| formula | system | method | remark | mean length of the bonds involved in the stretch [angstrom] | Cartesian IFC between the bonded atoms in the bond direction [eV/Å²] | assigned motion's contribution to the vibrational band [%] |
|---|---|---|---|---|---|---|
| fully passivated Si(100)-2×1 with one NH₂ on each dimer atom along one side of the row and one H on each along the other | band of the antisymmetric Si-C stretch of CH3 bonded to Si (mixed with the rock of CH3 bonded to Si; 2 modes per cell) at the reacting site after the step N-H* + SiMe3(NMe2) → N-SiMe3* + HNMe2, computational cell 1.2 nm² in area | r2SCAN+rVV10 | the product may have lower forms | 1.870 | 14.6 | 51 |